DFT results

formula	space group	system	theory	remark	result
YCrO3 (yttrium chromite)	Pnma, #62	(121) face	r²SCAN	on (121), C next to Cr and Y, H to O	dissociative adsorption energy of CH4 (adjacent fragments) with the functional used in this run -0.48 eV
Sr2AlO3Br	P21/c, #14	-	an estimate of Ce³⁺'s light (r2SCAN+U ΔSCF and a learned potential's force constants, scaled to measurement)	-	estimated Ce³⁺ 5d–4f photoluminescence (PL) energy 3.05 eV
BiIrS	P213	-	r²SCAN	-	net magnetic moment μ 0.0 μB per atom
LiCu2Sn	P63/mmc	(11-20) surface	RPBE	-	E_ads(O) from RPBE -0.154 eV